Crystal & System & Functional & Effective CN of O & d_mean(O), bond length [angstrom] \\
\hline
layered hexagonal Al0.75Sc0.25N held planar, containing substitutional oxygen on 6.25% of anion sites compensated by vacancies on 2.08% of cation sites & Al35Sc12N45O3 SQS supercell, one configuration, coherent with wurtzite (0001) at -1% biaxial strain & r²SCAN+rVV10 & 2.3 & 1.822 \\